hexagonal Re2Ti3Ge3 [#193]; DFT (PBEsol); shear modulus: 41 GPa; Young's modulus: 115 GPa
NaBiSe2 [C2/c]; r²SCAN+rVV10; hole mass in the heaviest direction: 1.35 mₑ; holes' distance to the next band at their edge: 0.47 eV; holes' least distance to the next band, among the states near their edge: 0.17 eV; distance from the holes' edge to the other spin's: 0.00 eV